aqueous etching reaction in which HF acts with H3PO4 to split the Si–N bond of Si(NHSiH3)2F-NHSiH3 (a model cluster for Si3N4), extra explicit H2O: 3, etchant: 1 mol/L, preassociated, mechanism: associative
functional: B3LYP-D4/C-PCM
remark: this method missed its lab check; another of the molecules may react from a side branch more easily; rough, as its top isn't a saddle; ωB97M-V's Si-N barriers are far below those from measured etch rates
Gibbs free energy increase at 25 °C between the two points that define the ωB97M-V barrier: 37.3 kJ/mol

Si-C bond rupture in the SiF3-C2H5 model cluster by HF2⁻(aq), representing a pristine or plasma-processed low-k film, plus 3 explicit H2O, etchant conc. 1 M, proceeding associatively
functional: B3LYP-D4/C-PCM
remark: this method missed its lab check
Gibbs free energy increase at 25 °C between the two points that define the ωB97M-V barrier: 139.7 kJ/mol

Si–O bond cleavage in SiF3-OSi(OH)3 (a cluster model of SiO2) by OH⁻ in aqueous solution, plus 6 explicit H2O, etchant conc. 1 M, proceeding associatively
functional: B3LYP-D4/C-PCM
remark: this method missed its lab check
Gibbs free energy increase at 25 °C between the two points that define the ωB97M-V barrier: 61.5 kJ/mol

the aqueous cleavage of the Ge-N bond of GeF3-NHGe(OH)3 (a cluster model of the oxidised surface of a nitride of Ge) by HF with H3O⁺, 3 further explicit waters, etchant at 1 mol/L, its parts already together, associative path
functional: B3LYP-D4/C-PCM
remark: this method missed its lab check; rough, as its top isn't a saddle
Gibbs free energy increase at 25 °C between the two points that define the ωB97M-V barrier: 55.6 kJ/mol

the aqueous oxidation of the Al-N bond of AlCl2(H2O)-NH2 (a cluster model of AlN) by H2O2, 3 further explicit waters, etchant at 1 mol/L, multistep oxidation
functional: B3LYP-D4/C-PCM
remark: this method missed its lab check; B3LYP-D4 and ωB97M-V disagree, so the saddle may be misplaced; the metal has fewer neighbors than in many solids, so may react far more easily than its film; the metal may hold too few waters; ωB97M-V's barriers on metals are below measured ones
Gibbs free energy increase at 25 °C between the two points that define the ωB97M-V barrier: 127.7 kJ/mol

Si–O bond cleavage in SiF3-OSiH3 (a cluster model of SiO2) by HF2⁻ in aqueous solution, 1 explicit waters beyond the reactants, c(etchant) = 1 mol/L, associative
functional: B3LYP-D4/C-PCM
remark: this method missed its lab check; with so few waters the barrier may be far off
Gibbs free energy increase at 25 °C between the two points that define the ωB97M-V barrier: 38.4 kJ/mol

breaking of the Hf-O bond in a cluster model of HfO2, Hf(OH)3-OHf(OH)3, on reaction with F⁻ in the aqueous phase, 4 additional explicit H₂O, etchant at 1 mol L⁻¹, path starting with binding of the new group at the metal center
functional: B3LYP-D4/C-PCM
remark: this method missed its lab check; the metal has fewer neighbors than in many solids, so may react far more easily than its film; the metal may hold too few waters; ωB97M-V's barriers on metals are below measured ones; forms with a further bridge, which can be much lower, were left out
Gibbs free energy increase at 25 °C between the two points that define the ωB97M-V barrier: 61.3 kJ/mol

the aqueous cleavage of the B-O bond of B(OH)2-OSi(OH)3 (a cluster model of borosilicate glass) by H3PO4, 4 further explicit waters, etchant at 1 mol/L, associative path
functional: B3LYP-D4/C-PCM
remark: this method missed its lab check
Gibbs free energy increase at 25 °C between the two points that define the ωB97M-V barrier: 40.9 kJ/mol